DFT results

According to ωB97X-D3(BJ), gaseous NbF5(SMe2) (name: (dimethyl sulfide)pentafluoroniobium) has a shortest distance from the central niobium atom to a ligand fluorine atom of 1.844 Å, a longest centre–ligand distance r_max(Nb–F) of 1.885 Å, a Nb–S separation of 2.690 Å, a smallest angle subtended at niobium by two bonded fluorine atoms of 88 °, a largest ∠F–Nb–F of 164 ° and a smallest angle subtended at niobium by its fluorine and sulfur neighbours of 80 °.

At the rev-vdW-DF2 level, CH2CCH on Al/Cu-terminated η2-CuAl(001) (axis setting b < c < a) (remark: this method missed its lab check) shows a formation energy ΔE_f with respect to gaseous CH4 and H2 of 3.37 eV.

According to r²SCAN, a Ga atom (neighbours O at 1.84, 1.85, 1.86 and 1.92 Å; nearest metal Zn at 2.82 Å; 4.86 Å from the defect) at an O vacancy with one H 3.6 Å away (charge 0; as H on metal; the missing O was bonded to 1 Ga and 3 Zn; the metals nearest to the vacant site are Zn at 1.4 Å, Ga at 1.8 Å, Ga at 3.2 Å, Zn at 3.4 Å and Ga at 3.6 Å) in a-In–Ga–Zn–O with cation ratio In:Ga:Zn = 1:3:2 (remark: a learned potential made the glass; this form is never the stable one in HSE06) has a local s spin magnetization inside the PAW sphere of 0.004 electrons, a p-projected spin density integrated over the atomic PAW sphere of 0.004 electrons and a d-orbital spin population in the atom's PAW sphere of 0.001 electrons.

According to HISS + transition-state theory with r²SCAN prefactors, an O vacancy in amorphous In-Ga oxide (In:Ga = 3:1) (mean over sites) (remark: a learned potential made the glass; not checked against measurements; leaves out hops that are too fast for the theory, which lowers the mean) has a base-10 logarithm of the transition-state-theory rate (per second) for the lowest-barrier vacancy hop, q = +2, 100 °C of 5.1, a base-10 logarithm of the transition-state-theory rate (per second) for the lowest-barrier vacancy hop, q = +2, 250 °C of 7.3 and a base-10 logarithm of the transition-state-theory rate (per second) for the lowest-barrier vacancy hop, q = +2, 400 °C of 8.5.